AlN (P63mc), interstitial He at the I1 stacking fault on (0001), charge 0 | DFT (r2SCAN) (remark: not checked against measurements) | minimum segregation energy over the fault sites (E_seg < 0 when bound) 0.323 eV | ΔE_seg (most favorable site near the fault, negative = segregation favored) -0.005 eV
Ir (Fm-3m, No. 225), lead on the iridium sublattice at the γus configuration for (111) slip by 1/6[11-2] | PBEsol on r²SCAN geometries (remark: not checked against measurements) | segregation energy at the site closest to the fault plane (negative = bound) -0.467 eV
Al (Fm-3m, No. 225), platinum replacing aluminum at the intrinsic stacking fault on the (111) plane | PBEsol on rescaled r²SCAN geometries (VASP) (remark: not checked against measurements) | segregation energy at the site closest to the fault plane (negative = bound) 0.060 eV | ΔE_seg (most favorable site near the fault, negative = segregation favored) -0.063 eV
one S atom filling a single Cu vacancy 1.0 Å beneath the Al-terminated (001) facet of CuAl2 (θ), S relaxes off the site | r²SCAN+rVV10 on rescaled rev-vdW-DF2 geometries (remark: the same calculation in rev-vdW-DF2 missed its lab check on pure metals; reference state: a host atom moved far off its site) | E_seg (vs. equivalent site 3.5 Å deep, negative when this site is preferred) -2.73 eV